First-principles data

Crystal, Space group, System, Method, Remark, Result
rhombohedral KNbO3, R3m, "Mn substituting for Nb, 1 in 7", r²SCAN-L, doubtful, net spin moment of the cell 3.998 μB
Cd6SeTe5, C2, "I substituting for Te (site 2 of 3), 1 in 15", GGA-PBEsol, -, lattice constant a 7.642 Å; lattice constant b 4.503 Å; lattice constant c 20.57 Å; mean distance from the doped site to its 4 nearest neighbours 3.077 Å; change in volume per atom 1.103 %
tetragonal CoFe2MnNi2, "P4mm, no. 99", "(110)-oriented surface, film thickness 5.2 Å", HSEsol, -, work function 4.38 eV
monoclinic InNb2, "P2_1/m, no. 11", -, r²SCAN, -, volume 19.1 Å³ per atom
monoclinic AlAu3Pd, "C2/m, no. 12", "(001)-oriented surface, film thickness 18.4 Å", r²SCAN, -, density of states within about 0.2 eV of the Fermi level 0.327 states/eV per atom
In2TeSe, Cm, "I substituting for Se, 1 in 9", r²SCAN+D3(BJ), -, lattice constant a 12.04 Å; lattice constant b 4.363 Å; lattice constant c 4.831 Å; mean distance from the doped site to its 3 nearest neighbours 3.118 Å; change in volume per atom -0.199 %
Br6CaPb2, -, "Te_{Br} (next to 3 Pb) in a sheet, 1 in every 18 substituted", rev-vdW-DF2, -, net spin moment of the cell 1 μB; largest spin moment on one atom 0.340 μB
trigonal C2HfS2Sc3, "P3m1, no. 156", -, r²SCAN+D3(BJ)+SOC, -, density of states within about 0.2 eV of the Fermi level 0.258 states/eV per atom
triclinic ordered In0.875Ga0.125P0.375As0.625, "P1, no. 1", "V_{As} (q = 0) (site 3 of 5), 32-atom supercell, referenced to the pure elements", GGA-PBEsol, -, formation energy 2.35 eV
orthorhombic Ir4Sb3SnSr2, "C222, no. 21", "Cd_{Sb} (5-fold site), 1 in every 9 substituted", HISS, -, density of states within about 0.4 eV of the Fermi level 0.360 states/eV per atom
monoclinic NOSc2, "C2/c, no. 15", -, SevenNet-l3i5 (machine-learned potential), -, shear modulus (Hill average) 100.7 GPa; Young's modulus (Hill average) 255.7 GPa; Poisson's ratio (Hill average) 0.269; longitudinal speed of sound in a polycrystal 8.512 km/s; transverse speed of sound in a polycrystal 4.783 km/s; elastic Debye temperature 706.0 K
TiRhSi, Pnma, -, rev-vdW-DF2, doubtful: it includes the strain energy of another functional's geometry, formation energy -0.93 eV per atom
tetragonal AuCaZn3, "I4mm, no. 107", -, PET-OMat-S (machine-learned potential), -, lowest optical phonon at the zone centre (negative if imaginary) 62.38 cm⁻¹
LuAgTe2, P-421m, -, HSE, -, formation energy -1.06 eV per atom
tetragonal Al3Au4Sr2Zn, "P-4m2, no. 115", -, PET-OMat-S (machine-learned potential), -, bulk modulus 69 GPa
WReS2Se2, Cm, "sheet, 1 layer", LDA, -, cleavage energy 0.24 J/m²
monoclinic Ca2Cu4Ga2La, "C2/m, no. 12", -, r²SCAN, -, density of states within about 0.2 eV of the Fermi level 0.563 states/eV per atom
tetragonal FeGaNbNi, "I-4m2, no. 119", "Zn_{Fe}, 1 in every 8 substituted", PBEsol+DMFT, -, largest lasting moment of a d shell in the paramagnet 0.497 μB; largest instantaneous moment of a d shell 1.810 μB
tetragonal ordered YNi2Sn0.5Ge1.5, "P-4m2, no. 115", "Ge_{Ni} (q = 0) (site 2 of 3), 30-atom supercell, referenced to the pure elements", HSE, doubtful: it includes the strain energy of another functional's geometry, formation energy 0.79 eV
tetragonal AlRu4Ti5, "P4/mmm, no. 123", "(110)-oriented surface, film thickness 4.3 Å", HSE, -, calculated band gap 0.00 eV
orthorhombic ordered PbSe0.125S0.625Te0.25, "Fmm2, no. 42", -, PET-OMat-S (machine-learned potential), -, highest zone-centre vibration of the computed cell 208.9 cm⁻¹
antiperovskite Sr3NSb, Pm-3m, -, GGA-PBEsol, -, volume 27.2 Å³ per atom
monoclinic Fe2Pd5Pt5, "C2/m, no. 12", "V_{Pd} (q = 0) (next to 2 Fe, 4 Pd and 6 Pt), 36-atom supercell", GGA-PBEsol, -, density of states within about 0.4 eV of the Fermi level 0.972 states/eV per atom; spin polarisation near the Fermi level -9.32 %; net spin moment of the cell 26.14 μB; largest spin moment on one atom 3.267 μB
tetragonal Bi4Rh, "P4/nbm, no. 125", -, r²SCAN+SOC, -, density of states within about 0.2 eV of the Fermi level 0.545 states/eV per atom